Formula  System  Functional  Remark  Barrier height per unit area along the sliding path [meV/Å^2]  Theoretical shear strength for interlayer slip [MPa]  Monolayer 2D elastic constant C11 [N/m]  Monolayer 2D elastic constant C12 [N/m]
bilayer of PtSSe (Se-Pt-S from the bottom) on PtSSe (S-Pt-Se from the bottom) sliding from AbC AcB to AbC BaC stacking  registry given bottom first, anions in caps  r²SCAN+rVV10  not checked against measurements  1.811  443  86.8  23.6